crystal  symmetry  system  method  remark  result  experiment
YRh$_{2}$InGe  No. 129  -  LDA (VWN)  -  mean density of states in a window of roughly ±0.2 eV centred on E$_{F}$ 0.571 states/eV per atom  -
ZrPt$_{5}$Ag$_{2}$  No. 139  -  SevenNet-l3i5 (machine-learned potential)  -  volume 16.8 Å³/atom  -
RhNiTi2Al4  Imm2  -  DFT (PBEsol)  -  formation enthalpy -0.53 eV atom⁻¹  -
Ni$_{7}$Hg  No. 225  -  DFT (PBEsol)  -  calculated bandgap 0.00 eV  -
Mg2ZnBN3  I4/mmm  -  PET-OMAD-S (machine-learned potential)  -  volume 10.5 Å³/atom  -
CoCd$_{2}$  No. 70  -  DFT (r2SCAN)  -  a-axis lattice constant 5.287 Å; unit cell dimension b 8.834 Å; unit cell dimension c 18.39 Å; crystal density 8.779 g cm⁻³; mean nearest-neighbor separation 2.655 Å  -
BrI  No. 63  started as Cmc21  HSE06+D3(BJ)  doubtful: it includes the strain energy of another functional's geometry  energy relative to the Cmcm phase 0.23 meV atom⁻¹  -
Cs$_{2}$YbBrCl$_{3}$  No. 65  -  DD-RSH-CAM  4f levels left out  calculated bandgap 7.95 eV  -
MgCdHg2Se4  Amm2  -  DFT (r2SCAN)  -  ΔE vs. I$\bar{4}$2m order 1.026 meV atom⁻¹  -
MgGeTe$_{2}$  No. 123  -  DFT (PBEsol)  -  volume 25.7 Å³/atom  -
Mn$_{3}$NbZn$_{8}$  No. 156  -  vdW-DF2  doubtful: the result may owe much to the strain of another method's geometry  max. atomic spin moment m$_{s}$ 3.471 μB  -
silver indium diselenide  No. 166  +2% uniaxial strain along [11-20]  MVS  -  calculated smallest direct gap 0.267 eV  unstrained AgInSe2 (I-42d): band gap 1.2 eV